Calculated properties

trigonal Pb₃Sn₃S₂Se₄ [P3̄m1], (101̄0) surface plane, 10.9-Å-thick slab
functional: DFT (r2SCAN)
IP: 4.68 eV

trigonal PtNi₃Al₆ [P3m1]
functional: DFT (r2SCAN)
V/N: 14.2 Å³ per atom

Ca2Zn6Si3 [P31m], neutral Ca vacancy, 33-atom cell
functional: DFT (r2SCAN)
electronic DOS in a window of about ±0.4 eV centered on the Fermi energy: 0.228 states/eV per atom

monoclinic ordered K₀.₄Li₀.₆I [C2/m], Mg_Li defect (4-fold site), 1/9 substitution
functional: r²SCAN+rVV10
substitutional energy: 2.56 eV

orthorhombic Y₃MoC₃ [Cmcm], La_Y defect (site 1 of 2), 8.33% La doping
functional: r²SCAN+SOC
electronic DOS in a window of about ±0.4 eV centered on the Fermi energy: 0.388 states/eV per atom

TaPd3 [P63/mmc]
functional: hybrid DFT (HSE06)
calculated electronic band gap: 0.00 eV

monoclinic ordered Cs₀.₄Li₀.₆Br [C2/m], (010) surface plane, 8.7-Å-thick slab
functional: SOGGA
remark: doubtful: it includes the strain energy of another functional's geometry
surface energy: 0.15 J m-2

B2 LiTl, (110) surface plane, 16.9-Å-thick slab
functional: r²SCAN+SOC
remark: doubtful
electron work function: 3.62 eV